DFT results

Within RPBE ΔSCF on r2SCAN+rVV10 geometries, a C atom (bonded to 2 H, N and C; one of 2 alike) of intact adsorbed HNEt2 on bare Cu(111) (coverage 1.14 per nm²) (remark: not checked against measurements; the hole is probably overscreened in this small cell) is found to have a core-level C 1s binding-energy shift (relative to C bonded to 2 H, N and C in gaseous HNEt2, after adding the adsorbate-free surface's work function) of -0.77 eV.
Within r2SCAN ΔSCF on r2SCAN+rVV10 geometries, a C atom (in C4H12NO3Si; bonded to 3 H and C; C-C 1.51 Å) of the adsorbed product of the step O-SiH2(NEt2)* + O3 → O-SiH2(NEtCHMe-OOOH)* (earlier: SiH2(NEt2)2 binds at O-H and loses NEt2 as HNEt2) on α-cristobalite SiO2(101) with 4.9 single silanols per nm² (coverage 0.61 per nm²) (remark: not checked against measurements; the product may have lower forms) is found to have a C 1s chemical shift with respect to C bonded to 3 H and C in BDEAS vapor of 0.62 eV, an initial-state part of the C 1s shift (relative to C bonded to 3 H and C in gaseous SiH2(NEt2)2) of 0.98 eV and a final-state (screening) part of the C 1s shift (relative to C bonded to 3 H and C in gaseous SiH2(NEt2)2) of -0.36 eV.
A C atom (in C5H5; bonded to H and 2 C, and to Pt of the surface; one of 3 alike) of the adsorbed product of the step RuCp2 → Ru(C5H5)* + C5H5* on Pt(111) with a quarter monolayer of O adsorbed at fcc hollows in a (2×2) pattern (surface coverage 0.94 nm⁻²) was studied in RPBE ΔSCF on r2SCAN+rVV10 geometries (remark: not checked against measurements; the program warned about the relaxation's electronic state; the product may have lower forms), where its C 1s CLS (reference: C bonded to H, 2 C and Ru in RuCp2 gas, adsorbate-free surface WF added) equals -0.67 eV.
A C atom (bonded to 2 H, N and C; one of 4 alike) of intact adsorbed SiH2(NEt2)2 on hydroxylated m-HfO2(-111) with terminal and bridging OH coverages of 2.3 and 2.3 nm⁻² (surface coverage 0.57 nm⁻²) was studied in PBEsol ΔSCF on r2SCAN+rVV10 geometries (remark: not checked against measurements), where its ΔEB(C 1s) relative to gas-phase bis(diethylamino)silane (C bonded to 2 H, N and C) equals -1.00 eV.